Computed values

Task: estimate the r²SCAN+rVV10 result for the reaction SbH3(g) → SbH2* + H* (dissociative adsorption) at the two atoms of one dimer (bare Ge and bare Ge) on 2×1-reconstructed Ge(001), otherwise H-terminated (2.56 nm² cell).
Answer: transition-state interatomic distance of the Sb–Ge bond made in the reaction 3.15 Å, transition-state interatomic distance of the H–Ge bond made in the reaction 1.67 Å, transition-state interatomic distance of the Sb–H bond broken in the reaction 2.02 Å and lower bound on the imaginary mode frequency at the first-order saddle point 143 1/cm